DFT results

Crystal  Symmetry  System  Theory  Remark  Specific surface energy [J m⁻²]
tetragonal MgLi2F4  No. 91  (210) face  r2SCAN+rVV10  -  0.82
M'-type thulium orthotantalate  -  (010) face  r2SCAN+rVV10  -  1.07
tetragonal Al16Ni3Y4  No. 123  (110) face, NM calculation  r2SCAN  -  1.43
triclinic Ca5Ge3O11  No. 2  (100) face  r2SCAN  -  0.83
tetragonal RuTi5  No. 123  (001) face  r2SCAN  -  1.70
monoclinic PdNi3Si4  No. 11  (012) face, NM calculation  r2SCAN  -  1.54
orthorhombic tetraindium triselenide (In4Se3)  No. 58  (120) face  PBEsol  -  0.37
rhombohedral SnAlPd4Mn2  No. 166  (11-20) face  r2SCAN  -  1.25
hexagonal VScB4  No. 191  (10-13) face  r2SCAN  -  3.06
normal spinel magnesium thioindate  -  (100) face  r2SCAN  may be polar  0.71
BaAg2GeS4  I-42m  (100) surface  r2SCAN  -  0.36
orthorhombic GaHf4C2  No. 63  (130) face  r2SCAN  -  1.94
Na7Cd5  C2/m  (112) surface  r2SCAN+rVV10  -  0.46
MgAgAs-type SnAuSc  -  (110) face  r2SCAN  -  1.44
tetragonal Ga7Cu2Ir  No. 128  (101) face  r2SCAN  -  0.98
CaLa2Se4  I-42d  (100) surface  r2SCAN+rVV10  -  0.76
tetragonal Au2SrO4  No. 88  (101) face  r2SCAN  may be polar  1.54
tetragonal InNi7As2  No. 139  (001) face, NM calculation  r2SCAN+rVV10  -  1.66
orthorhombic Cu3Pd4La2  No. 64  (100) face  r2SCAN  -  1.31
tetragonal Cu2Gd2As3O  No. 129  (103) face  r2SCAN  -  0.94
monoclinic Sc2GeTe4  No. 12  (40-1) face  r2SCAN+rVV10  -  0.37
tetragonal Al3MgCa  No. 119  (110) face  r2SCAN  -  1.00
trigonal Zr3Sc2N4  No. 164  (10-13) face  r2SCAN  -  1.45
monoclinic CrNaSi2O6  No. 15  (100) face  r2SCAN+U  -  1.41